| Crystal | Space group | Case | Method | Remark | Result |
|---|---|---|---|---|---|
| Ta$_{2}$NbO$_{6}$ | P4$_{2}$/mnm | Fe$_{\mathrm{Nb}}$ center, 1-in-4 replacement | DFT (r2SCAN) | doubtful | spin polarisation near the Fermi level -29.11 %; net spin moment of the cell 2.236 μB |
| LaRh$_{4}$Ge$_{2}$ | P4$_{2}$/mnm | V$_{\mathrm{La}}^{0}$ center, supercell size: 28 atoms, reference: pure elements | optB88-vdW | doubtful: it includes the strain energy of another functional's geometry | formation energy 3.25 eV |
| In$_{5}$Al$_{2}$As$_{7}$ | I-4m2 | Pb$_{\mathrm{In}}$ center (site 1 of 3), 1-in-10 replacement | DFT (r2SCAN) | - | lattice constant a 4.248 Å; lattice constant c 42.21 Å; mean distance from the doped site to its 4 nearest neighbours 2.771 Å; change in volume per atom 1.756 % |
| Zr$_{4}$Nb$_{2}$Fe$_{3}$Zn$_{3}$ | C2/m | - | vdW-DF-C09 | - | density of states within about 0.4 eV of the Fermi level 0.772 states/eV per atom; spin polarisation near the Fermi level 21.52 %; largest spin moment on one atom 1.242 μB |
| Ba2YbNbO6 | Fm-3m | S substituting for O, 1 in 18 | BEEF-vdW | 4f levels left out | calculated widest gap near the Fermi level 2.573 eV; calculated gap between filled and empty levels 2.573 eV |
| PdSe (palladium(II) selenide) | P4$_{2}$/m | Ge$_{\mathrm{Se}}$ center, 1-in-16 replacement | DFT (PBEsol) | - | density of states within about 0.4 eV of the Fermi level 0.320 states/eV per atom |
| Mg$_{2}$RhIn | Cmcm | - | SCAN+rVV10 | doubtful: it includes the strain energy of another functional's geometry | formation energy -0.44 eV per atom |
| TiGa$_{2}$(0 0 1) slab | I4$_{1}$/amd | slab thickness = 18.1 Å | OFR2 | - | density of states within about 0.2 eV of the Fermi level 0.398 states/eV per atom |
| Fe2Ir3Zn | P4/mmm | (101) surface, 5.2 Å film | DFT (PBEsol) | - | mean distance to the nearest neighbour 2.478 Å; distance between the film's outermost nuclei 4.466 Å; shortest distance between two atoms 2.291 Å |
| Cu$_{3}$AsSe$_{4}$ | P-43m | - | DFT (LDA) | - | density of states within about 0.4 eV of the Fermi level 0.485 states/eV per atom |
| Pb$_{3}$Sn$_{2}$S$_{2}$Te$_{3}$(0 1 0) slab | Cm | slab thickness = 8.7 Å | HISS+SOC | - | ionization potential 4.90 eV |
| Sc$_{2}$LiAlGa | Pmc2$_{1}$ | - | HSE12s | - | density of states within about 0.4 eV of the Fermi level 0.579 states/eV per atom; energy of mixing from Sc2LiGa2 and Sc2LiAl2 in the P4/mbm structure -0.577 meV/atom |
| InO (indium monoxide) | I4/mmm | Pb$_{\mathrm{In}}$ center, doped with 25% lead | DFT (r2SCAN) | - | lattice constant a 3.996 Å; lattice constant c 10.00 Å; mean distance from the doped site to its 4 nearest neighbours 2.307 Å; change in volume per atom 9.668 % |
| InAl$_{5}$(1 1 0) slab | P4/mmm | slab thickness = 8.3 Å | DFT (LDA) | - | work function 4.39 eV |
| ZrIrCuAl(1 1 0) slab | F-43m | slab thickness = 4.4 Å | DFT (r2SCAN) | - | density of states within about 0.2 eV of the Fermi level 1.013 states/eV per atom |
| TiSe$_{2}$O$_{6}$ | R3 | Bi$_{\mathrm{Ti}}$ center, 1-in-4 replacement | HSE06+D3(BJ) | doubtful: it includes the strain energy of another functional's geometry | substitution energy 6.86 eV |
| AcHgO$_{6}$I | P312 | F$_{\mathrm{i}}^{0}$ center, calculated in a cell of 27 atoms | DFT (r2SCAN) | - | largest shift of a host atom 0.303 Å |
| Pd$_{8}$Te | I4/mmm | - | DFT (PBEsol) | - | elastic constant C33 219.5 GPa; elastic constant C44 65.43 GPa; Poisson's ratio (Hill average) 0.398; longitudinal speed of sound in a polycrystal 4.511 km/s; transverse speed of sound in a polycrystal 1.856 km/s; elastic Debye temperature 252.5 K |
| SrCuGa$_{2}$Al | I-4m2 | - | DFT (PBEsol) | - | bulk modulus 68 GPa |
| Y3ScAg2 | P4/mmm | - | hybrid DFT (HSE06) | - | density of states within about 0.2 eV of the Fermi level 0.799 states/eV per atom |
| TiRhAs | F-43m | - | hybrid DFT (HSE06) | - | bulk modulus 181 GPa |
| FePtNi$_{2}$ | I4/mmm | - | BEEF-vdW | - | density of states within about 0.2 eV of the Fermi level 1.018 states/eV per atom; mean Fermi velocity 2.400 10⁵ m/s; spin polarisation near the Fermi level -66.65 %; largest spin moment on one atom 2.928 μB |
| La6SbBi5 | C2/m | (010) surface, 6.9 Å film | HSE12s | doubtful: it includes the strain energy of another functional's geometry | surface energy 0.98 J/m² |
| ZrTiSn$_{2}$S$_{8}$ | P2/m | Te$_{\mathrm{S}}$ center (next to 2 Sn and 1 Zr), 1-in-16 replacement | optB88-vdW | - | density of states within about 0.4 eV of the Fermi level 0.247 states/eV per atom |
| CaInClBr2 | Cmcm | - | hybrid DFT (HSE06) | - | lattice constant a 4.284 Å; lattice constant b 14.56 Å; lattice constant c 10.35 Å; density 3.601 g/cm³; mean distance to the nearest neighbour 2.894 Å; shortest distance between two atoms 2.756 Å |
| La$_{2}$OsRhSi$_{4}$ | Pm | - | MS1 | - | density of states within about 0.4 eV of the Fermi level 0.364 states/eV per atom |
| Cs5AuAs2 | R-3m | (11-20) surface, 6.1 Å film | hybrid DFT (HSE06) | - | electron affinity 1.10 eV |
| AgCu(1 0 0) slab | P4/nmm | slab thickness = 5.7 Å | hybrid DFT (HSE06) | - | calculated band gap 0.00 eV |
| Pb$_{4}$SnSTe$_{4}$(0 1 0) slab | Cm | slab thickness = 9.1 Å | DFT (r2SCAN) | doubtful: it includes the strain energy of another functional's geometry | surface energy 0.23 J/m² |
| ZrO$_{2}$ (zirconium dioxide) | Pca2$_{1}$ | In$_{\mathrm{Zr}}$ center, 1-in-8 replacement | r²SCAN+rVV10 | - | net spin moment of the cell 1 μB |
| VNbO4 | Pbcn | - | PET-OMat-S (machine-learned potential) | - | bulk modulus 208 GPa |
| Ba$_{6}$Au$_{3}$As$_{2}$P | Immm | - | PET-OMat-S+D3(BJ) (machine-learned potential) | - | formation energy -0.92 eV per atom |